Calculated properties

## Cu1 Lu1 O2 (space group R-3m)
r2SCAN, with a core hole results
site-averaged oxygen 1s XPS binding energy calculated with a core hole: 529.60 eV
range of O 1s core-level binding energies across sites: 0.00 eV

## KNa2CoV2O8 (space group P-3)
the Bethe-Salpeter equation (on r2SCAN's bands) results
lowest singlet exciton binding energy from the Bethe–Salpeter equation: 1.749 eV
energy offset ΔE of the lowest optically bright exciton from the lowest singlet state: 1090 meV
splitting between the lowest singlet and the first non-dark singlet: 1090 meV
total oscillator strength f_tot of the first bright exciton: 0.48 per nm³
lowest bright exciton oscillator strength for optimally polarised light: 0.7 per nm³
E(S1) − E(T1): 634.9 meV